DFT results

r2SCAN run on CdS3SeZn3 [#160], shear strain of +3% between the [0001] and [11-20] directions finished: lowest zone-center optical phonon frequency (negative if imaginary) = 40.80 cm-1
PBEsol run on Ga2RhZn3 [#71] finished: lowest zone-center optical phonon frequency (negative if imaginary) = 45.64 cm-1
r2SCAN run on Mo3Sn [#123] finished: lowest zone-center optical phonon frequency (negative if imaginary) = -46.56 cm-1
PBEsol run on lead(II) metasilicate (PbSiO3) [#221], under biaxial strain of -3% in the (001) plane (remark: doubtful: two programs disagree under PBEsol) finished: lowest zone-center optical phonon frequency (negative if imaginary) = -198.1 cm-1
HSE06 run on MoRu [#51] finished: lowest zone-center optical phonon frequency (negative if imaginary) = -62.44 cm-1
HSE06 run on Cu2NiAl3 [P4/mmm] finished: lowest zone-center optical phonon frequency (negative if imaginary) = 118.7 cm-1
HSE06 run on Ba4BiAsO8 [Cmmm], +0.75% uniaxial strain along [100] finished: lowest zone-center optical phonon frequency (negative if imaginary) = -40.98 cm-1
r2SCAN run on Zn8SSe7 [P3m1] finished: lowest zone-center optical phonon frequency (negative if imaginary) = 26.37 cm-1, Tr(κL)/3 at 300 K = 13.51 W/m-K, lattice thermal conductivity perpendicular to the c axis at 300 K = 14.21 W/m-K, lattice thermal conductivity parallel to c (300 K) = 12.12 W/m-K, orientation-averaged phonon thermal conductivity at 300 K for isotopically pure material = 14.13 W/m-K